Simulation summary

A (110) slab of rubidium aluminate (No. 122) (15.8 Å film) was studied in LDA, where its electron affinity (EA) equals 1.9 eV.

Ti-site Zr in Ni2Te3Ti (No. 11) (1 in 4) was studied in rVV10, where its N(E) within ~0.4 eV of EF equals 0.849 states/eV per atom.

Pt-site Au (next to 3 Ni and 9 Pt) in Co2Ni2Pt3 (No. 160) (8.33% Au) was studied in PBEsol, where its N(E) within ~0.4 eV of EF equals 1.237 states/eV per atom, its spin polarization around the Fermi energy equals -58.83 %, its total magnetization of the cell equals 22.8 μ_B and its highest spin moment of any atom equals 1.905 μ_B.

PoTb (No. 225) was studied in HSE06, where its N(E) within ~0.2 eV of EF equals 0.575 states/eV per atom, its spin polarization around the Fermi energy equals 13.62 % and its highest spin moment of any atom equals 6.142 μ_B.

Within rVV10, AgSbSn (No. 156) is found to have a N(E) within ~0.4 eV of EF of 0.502 states/eV per atom.

Within PBEsol, the (110) surface of CaLa5 (P4/mmm) (7.7 Å film) is found to have a surface energy σ of 0.8 J m⁻².

Rb2CuAuCl6 (I4/mmm) was studied in PBEsol, where its effective mass of electrons equals 0.20 m₀.

Within PBEsol, Sc3Zr2Co2 (C2/m) is found to have a lowest zone-centre optic mode frequency (negative when imaginary) of 97.34 1/cm.

Se substituting for B in YNi3AuB (P-31m) (1 in 6) was studied in r2SCAN, where its N(E) within ~0.4 eV of EF equals 0.480 states/eV per atom.

As substituting for Te (next to 4 Hg) in CdHgSeTe (P-4m2) (1 in 8) was studied in r2SCAN+D3(BJ)-ATM, where its substitution energy equals 1.0 eV.

Within r2SCAN+rVV10, a neutral Mg vacancy in Mg2Rh3W (No. 123) (24-atom cell) is found to have a N(E) within ~0.4 eV of EF of 0.677 states/eV per atom.

A neutral N vacancy (site 1 of 4) in ScInAl2N4 (Pmm2) (32-atom cell, from the pure elements) was studied in PET-OMAD-S (machine-learned potential), where its E_form equals 2.6 eV.

The (101) surface of NaFeP (P4/nmm) (9.8 Å film) was studied in r2SCAN (remark: doubtful: it includes the strain energy of another functional's geometry), where its surface energy σ equals 1.0 J m⁻².

Ge-site Co in wurtzite-derived magnesium germanium nitride (12.5% Co) was studied in HLE17, where its total magnetization of the cell equals 4.995 μ_B and its highest spin moment of any atom equals 2.824 μ_B.

BaIn4O8Sr (No. 6) was studied in r2SCAN, where its energy at which optical absorption first reaches 10 per micrometre equals 3.923 eV, its optical reflectivity at a wavelength of 589 nm equals 11.37 %, its refractive index at 589 nm equals 2.017, its 589 nm extinction coefficient equals 0.000, its refractive index at 193 nm equals 2.063 and its 193 nm extinction coefficient equals 0.651.

Within HSE06, the (001) surface of LaNiAu2 (Cmcm) (11.2 Å film) is found to have a theoretical E_gap of 0.0 eV.

A (0001) slab of Au2Sb (No. 194) (4.3 Å film) was studied in r2SCAN+SOC (remark: doubtful), where its N(E) within ~0.2 eV of EF equals 0.605 states/eV per atom.

Within PBEsol, Ga2In2PSb3 (No. 156) is found to have a V/N of 29 A^3/atom.

Within BEEF-vdW, In-site Nb in Bi2Te3-type indium sesquitelluride (1 in 14) (remark: doubtful: it includes the strain energy of another functional's geometry) is found to have a substitution energy of -0.2 eV.

A (10-10) slab of Au2In3IrY3 (No. 189) (13.2 Å film) was studied in LDA (VWN), where its N(E) within ~0.2 eV of EF equals 0.818 states/eV per atom.

Within SevenNet-l3i5 (machine-learned potential), the (110) surface of Mo2C (Pbcn) (11.1 Å film) is found to have a surface energy σ of 3.4 J m⁻².

S-site As in SSeSi (No. 2) (1 in 12) was studied in mTASK, where its total magnetization of the cell equals 0.997 μ_B and its highest spin moment of any atom equals 0.422 μ_B.

Cd substituting for Ga in Sc3NiGa2Al3 (P31m) (1 in 6) was studied in HSE06 (remark: doubtful: it includes the strain energy of another functional's geometry), where its substitution energy equals 1.4 eV.

Within r2SCAN, Hg-site Bi (site 2 of 2) in AlCuHg2S4 (No. 82) (1 in 10) is found to have a length of lattice vector a of 5.737 Å, a lattice parameter c of 10.76 Å, a ⟨dNN⟩ (dopant site, 4-fold coordination) of 2.772 Å and a ΔV_atom/V_atom of 1.458 %.

Within PBEsol, BCu2GaS3Se (No. 9) is found to have a heat of formation of -0.4 eV/atom.

Te-site Sb in Ge4S2SeTe (No. 9) (1 in 4) was studied in LDA (remark: doubtful: it includes the strain energy of another functional's geometry), where its substitution energy equals 0.7 eV.

Within PBEsol, Ta14SiGe (Cmmm) is found to have a V/N of 17 A^3/atom.

In experiments on undoped Ba5Ta4O15 (layered perovskite type, P-3m1), the band gap is 3.9 eV (powder). Y substituting for Ba (site 1 of 3) in Ba5Ta4O15 (P-3m1) (1 in 5) was studied in HSE06 (remark: doubtful: the k-mesh, or the interpolation on it, may be too coarse), where its theoretical largest eigenvalue gap in the neighborhood of the Fermi level equals 4.317 eV, its total magnetization of the cell equals 0.000 μ_B and its highest spin moment of any atom equals 0.000 μ_B.

MnPdTe2 (No. 160) was studied in PBEsol+SOC, where its net magnetization equals 0.9 μB/atom.

A (010) slab of Cd3PbSe2Te2 (No. 38) (15.1 Å film) was studied in PBEsol, where its surface energy σ equals 0.2 J m⁻².

Within PBEsol, LaMn6Sn4Ge2 (P6/mmm) is found to have an isotropic aggregate VS of 3.138 km s⁻¹ and an elastic Debye temperature θD of 408.1 K.

A (010) slab of Mo13V2 (No. 2) (12.7 Å film) was studied in PET-OMAD-S (machine-learned potential), where its surface energy σ equals 3.2 J m⁻².